Within HSE06 hybrid DFT, an As vacancy near the As-terminated GaAs(001)/Al2O3 interface (d = 0.7 Å from interface 1 on the GaAs side, upper GaAs (001) face with As termination contacting Al2O3, 2×Al + 2×Ga coordination) (remark: one site in one model; one charge is only metastable; includes a wider rearrangement of the stack; the defect moves or rebonds away from this site; the carrier is trapped on other atoms nearby; this method missed its lab check; includes rebonding) is found to have an ε_vert(-2→-1) − E_VBM(GaAs) of 0.30 eV, an E_relax after vertical transition (-2 → -1) of 1.27 eV and a mass-weighted displacement ΔQ between charge states -1 and -2 of 34.3 amu^½ Å.